DFT results

r2SCAN+D3(BJ)-ATM predicts that Sb substituting for V (site 1 of 2) in Zn2V3O8 (C2/m) (1 in 6) has a total spin moment per cell of 2 μ_B and a maximum spin magnetic moment on a single atom of 1.425 μ_B.

rev-vdW-DF2 gives a Br dopant on an O site (BrO) (site 3 of 3) in MgSeO₄ (Pnma) (1 in every 32 substituted) a total spin moment per cell of 1 μ_B and a maximum spin magnetic moment on a single atom of 0.310 μ_B.

r²SCAN gives a Cl dopant on an O site (ClO) (site 1 of 3) in SrNb₂O₆ (C2/m) (1 in every 18 substituted) a total spin moment per cell of 1 μ_B.

GGA-PBEsol predicts that a Sn dopant on a P site (SnP) (site 2 of 2) in In₃PSb₂ (P3m1) (1 in every 6 substituted) (remark: doubtful: the moment doesn't fit the electron count, so bands are partly filled on this k-mesh) has a total spin moment per cell of 0.758 μ_B and a maximum spin magnetic moment on a single atom of 0.076 μ_B.

r²SCAN predicts that a neutral P vacancy (VP) (site 1 of 4) in PbP₂O₆ (P2₁/c) (72 atoms per supercell) has a total spin moment per cell of 1 μ_B and a maximum spin magnetic moment on a single atom of 0.386 μ_B.

SCAN+rVV10 gives Cd substituting for Na in Na2MgH4Se2O10 (P-1) (1 in 4) a total spin moment per cell of 1 μ_B and a maximum spin magnetic moment on a single atom of 0.388 μ_B.

r²SCAN predicts that a Ni dopant on a Co site (NiCo) in CoPtPdCu (P4mm) (1 in every 8 substituted) (remark: doubtful) has a total spin moment per cell of 20.39 μ_B.

OFR2 gives neutral H in an interstitial position (Hᵢ) in K₂UF₆ (P6̄2m) (27 atoms per supercell) a total spin moment per cell of 7 μ_B and a maximum spin magnetic moment on a single atom of 2.248 μ_B.

rVV10 gives a neutral Br vacancy (VBr) in AlBrI₂ (Cm) (36 atoms per supercell) a total spin moment per cell of 1 μ_B and a maximum spin magnetic moment on a single atom of 0.298 μ_B.

r²SCAN gives a P dopant on an O site (PO) (site 1 of 4) in Hf₃SnO₈ (P2) (1 in every 16 substituted) a total spin moment per cell of 1 μ_B and a maximum spin magnetic moment on a single atom of 0.185 μ_B.

GGA-PBEsol gives a Te dopant on an Ir site (TeIr) in Sr₄IrO₆ (R3̄c) (1 in every 4 substituted) a total spin moment per cell of 1 μ_B and a maximum spin magnetic moment on a single atom of 0.254 μ_B.

r²SCAN gives In substituting for Sn in CdSnO3 (P21/m) (1 in 6) a total spin moment per cell of 1 μ_B and a maximum spin magnetic moment on a single atom of 0.190 μ_B.